First-principles data

| crystal | space group | case | theory | result |
|---|---|---|---|---|
| TbNi2B2C | I4/mmm | - | LDA | electronic DOS in a window of about ±0.2 eV centered on the Fermi energy 1.845 states/eV per atom; electron spin polarization in an energy window around E_F -78.58 %; maximum spin magnetic moment on a single atom 5.820 Bohr magnetons |
| Co4InBi | P-6m2 | at a pressure of 12 GPa | PBEsol | electronic DOS in a window of about ±0.2 eV centered on the Fermi energy 1.461 states/eV per atom; electron spin polarization in an energy window around E_F -52.85 %; maximum spin magnetic moment on a single atom 0.901 Bohr magnetons |
| Ni2InBi | Pmn21 | (010)-plane biaxial strain: +3% | PBE | electronic DOS in a window of about ±0.2 eV centered on the Fermi energy 0.630 states/eV per atom; strain energy per atom 7.625 meV/atom; average in-plane stress (tensile positive) 2.483 GPa |
| Nb2S5 | I4/mmm | at a pressure of 4 GPa | SCAN | electronic DOS in a window of about ±0.2 eV centered on the Fermi energy 0.373 states/eV per atom |
| WS | P-6m2 | - | MS2 | electronic DOS in a window of about ±0.2 eV centered on the Fermi energy 0.856 states/eV per atom; average Fermi velocity 5.973 10⁵ m/s |
| ordered Zn0.5Cd0.5Se | P4mm | cell parameters taken from SnCdSe2 | r2SCAN+rVV10 | electronic DOS in a window of about ±0.2 eV centered on the Fermi energy 0.364 states/eV per atom; average Fermi velocity 4.304 10⁵ m/s |
| Fe2Co3Pt3 | P-4m2 | - | PBEsol | electronic DOS in a window of about ±0.2 eV centered on the Fermi energy 0.824 states/eV per atom; electron spin polarization in an energy window around E_F -54.07 %; maximum spin magnetic moment on a single atom 2.947 Bohr magnetons |
| Cu3In5 | Pm | -1% biaxial strain in the (001) plane | PBE | electronic DOS in a window of about ±0.2 eV centered on the Fermi energy 0.345 states/eV per atom |
| rock-salt HfN | Fm-3m | +2.4% biaxial strain in the (001) plane | WC | electronic DOS in a window of about ±0.2 eV centered on the Fermi energy 0.307 states/eV per atom; average Fermi velocity 10.65 10⁵ m/s |
| PtWTe4 | P2/m | - | rev-vdW-DF2 | electronic DOS in a window of about ±0.2 eV centered on the Fermi energy 0.620 states/eV per atom; arithmetic mean of the Voigt and Reuss shear moduli 21.31 GPa; Hill-averaged Young's modulus 54.75 GPa |
| CuSnO2 | - | 2D form, +2.4% in-plane biaxial strain | RPBE | electronic DOS in a window of about ±0.2 eV centered on the Fermi energy 0.385 states/eV per atom; strain energy per atom 12.62 meV/atom |
| germanium-II | - | - | PBE | electronic DOS in a window of about ±0.2 eV centered on the Fermi energy 0.414 states/eV per atom; average Fermi velocity 13.21 10⁵ m/s; total energy per atom referenced to the hexagonal diamond (lonsdaleite) phase 212.2 meV/atom |
| LaVSe2Te2 | P-6m2 | - | PBE+D3(BJ) | electronic DOS in a window of about ±0.2 eV centered on the Fermi energy 0.526 states/eV per atom; electron spin polarization in an energy window around E_F 80.25 %; maximum spin magnetic moment on a single atom 1.855 Bohr magnetons |
| ZrV2 | Fd-3m | cell parameters taken from ZrFe2 | PBE | electronic DOS in a window of about ±0.2 eV centered on the Fermi energy 1.459 states/eV per atom |
| AlB2-type HfB2 | P6/mmm | - | vdW-DF-cx | electronic DOS in a window of about ±0.2 eV centered on the Fermi energy 0.099 states/eV per atom |
| TaPtTe4 | P2/m | - | optB88-vdW | electronic DOS in a window of about ±0.2 eV centered on the Fermi energy 0.621 states/eV per atom |